Computed values

ordered AlP<sub>0.25</sub>As<sub>0.75</sub> (C2/m) / DFT (r2SCAN) / average volume per atom 17.6 Å³/atom
NiRhAl<sub>3</sub> (Cmcm) / hybrid DFT (HSE06) / enthalpy of formation -0.81 eV/atom
ordered Mg<sub>0.8</sub>Zn<sub>0.2</sub>Se (R3m), at 1.5 GPa / DFT (r2SCAN) / ΔV/V -2.689 %
Zr<sub>5</sub>Te (C2/m) / SOGGA (remark: doubtful: it relaxed to a cell whose proportions differ from the given one's by over 8%) / average volume per atom 21.8 Å³/atom
AlB<sub>3</sub>SbAs<sub>3</sub> (Pm) / hybrid DFT (HSE06) / lowest zone-centre optic mode frequency (negative when imaginary) 84.79 cm^-1
Ti<sub>2</sub>TaMoNb<sub>2</sub>C<sub>6</sub> (C2) / DFT (r2SCAN) (remark: without LO-TO splitting) / highest phonon wavenumber at q = 0 (without LO–TO splitting) 716 cm^-1
TaPd<sub>5</sub> (Cmmm), +1.6% biaxial strain in the (010) plane / rev-vdW-DF2 / calculated band gap E<sub>g</sub> 0.00 eV
YAgIn<sub>5</sub> (P4/mmm) / DFT (LDA) / D(E) averaged from about 0.2 eV below to about 0.2 eV above E<sub>F</sub> 0.428 states/eV per atom